DFT results

ReTe2 (Pa-3), (001) surface, 6.5 Å film by GGA-PBEsol → average nearest-neighbor distance 2.695 Å, geometric slab thickness excluding atomic radii 3.538 Å, minimum nearest-neighbour distance 2.695 Å
PAsO4 (Pnma), sheet, 1 layer by PBE+D3(BJ) → average nearest-neighbor distance 1.596 Å, thickness between the outermost atoms 4.845 Å, cell parameter a 5.140 Å, unit-cell parameter b 7.169 Å
FeNbSe4 (Cm), nanosheet, 3 layers thick by PBE+D3(BJ) (remark: doubtful) → average nearest-neighbor distance 2.440 Å, thickness between the outermost atoms 15.94 Å, average spacing between adjacent layers 6.270 Å
In3Ga3Se2Te4 (Cm), nanosheet, 1L by r2SCAN+D3(BJ) → average nearest-neighbor distance 2.611 Å, thickness between the outermost atoms 5.394 Å, cell parameter a 4.090 Å, unit-cell parameter b 24.33 Å
Pd2GaSb, (100) slab, thickness ≈ 7 Å, indices referred to the ordered cell, Pb substituted for the outermost Sb by GGA-PBEsol → average nearest-neighbor distance 2.533 Å, thickness between the outermost atoms 6.317 Å, distance from a substituted site to the nearest host atom in the film 2.761 Å
zinc-blende mercury(II) selenide (F-43m), (110)-oriented surface, 11.1 Å thick film by GGA-PBE → average nearest-neighbor distance 2.659 Å, geometric slab thickness excluding atomic radii 9.216 Å, minimum nearest-neighbour distance 2.638 Å
delafossite EuCuO2, (11-20)-oriented surface, 3.7 Å thick film by GGA-PBE → average nearest-neighbor distance 1.895 Å, geometric slab thickness excluding atomic radii 1.812 Å, minimum nearest-neighbour distance 1.784 Å
ZrCuSi2 (P4/nmm), (100)-oriented surface, 3.7 Å thick film by GGA-PBEsol → average nearest-neighbor distance 2.361 Å, geometric slab thickness excluding atomic radii 2.800 Å, minimum nearest-neighbour distance 2.217 Å